First-principles data

| compound | space group | functional | result | experiment |
|---|---|---|---|---|
| Sc5S7 | C2/m | r²SCAN | modulus of elasticity in shear 47 GPa; E-modulus 121 GPa | - |
| Bi2MoO6 | Cmce | HSE06 | theoretical E_g 0.98 eV | Bi2MoO6 (Pca21): band gap 2.7 eV (approximate value) |